With HSE06 on r2SCAN+rVV10 geometries, we obtain for rock-salt CaO with 1 Sr for Ca in 16 formula units (stress-free) (remark: not checked against measurements) a ΔE_mix vs. 0.937 CaO + 0.063 SrO, both rock salt of 18.0 meV per formula unit.